Calculations on CuIn₃Rh₄ (P4/mmm) with r²SCAN yield a formation energy of -0.39 eV per atom.
With r2SCAN+U, we obtain for Li₃Ni₂O₆Pt (C2/m) a magnetic moment of 0.25 μB per atom.
Calculations on AlO₆TbTe (P312) with r²SCAN yield a hole mass (in the ab plane) of 7.1 m_e and a hole mass (along c) of 2.6 m_e.
Calculations on AsCl₆CuTl₂ (Fm3̄m) with r²SCAN yield an electron effective mass of 0.38 electron masses.
Calculations on CaF₈LaNa₂ (Pmmm) with r²SCAN yield an electrons per atom (filled shells, La 5d) of 0.9, a band centre from the Fermi level (filled shells, La 5d) of -2.10 eV, an electrons per atom (filled shells, La 4f) of 0.2, a band centre from the Fermi level (filled shells, La 4f) of -1.22 eV, an electrons per atom (filled shells, F 2p) of 5.6 and a band centre from the Fermi level (filled shells, F 2p) of -1.37 eV.
With r²SCAN, we obtain for Co₂Fe₃Ir₄ (C2/m) a plasma frequency of 2.96 eV, a rms Fermi velocity of 2.48 ×10⁵ m/s, a resistivity times mean free path of 15.9 ×10⁻¹⁶ Ω m², a lowest plasma frequency of 2.28 eV, a highest plasma frequency of 3.51 eV and a resistivity times mean free path along best axis of 11.4 ×10⁻¹⁶ Ω m².
With r²SCAN, we obtain for AgPdF4 (P21/c) a distance to the next valence band of its spin of 0.00 eV.
Calculations on Co₄MgY (F4̄3m) with r²SCAN yield a reflectance (450 nm) of 55 %, a reflectance (550 nm) of 61 %, a reflectance (633 nm) of 67 % and a reflectance (650 nm) of 68 %.
Calculations on Fr₂NiSe₂ (Immm) with r2SCAN+rVV10 yield a volume of 31.6 Å³ per atom.
With r²SCAN, we obtain for In₂IrMgO₆ (R3) a volume of 11.6 Å³ per atom.
Calculations on Au₅Ga₂In₂ (C2/m) with r²SCAN yield a nearest neighbours (Au–Ga) of 2.58 Å and a nearest neighbours (Au–In) of 2.82 Å.
Calculations on Zn2InGa8 (Cm) with r²SCAN yield a resistivity times mean free path along worst axis of 18.2 ×10⁻¹⁶ Ω m².